First-principles data

* Mo2Co2IrSi4 [Cm]: BEEF-vdW (remark: doubtful: it includes the strain energy of another functional's geometry) ΔE_mix vs. Imm2 Mo2Co3Si4 and Imm2 Mo2Ir3Si4 20.13 meV/atom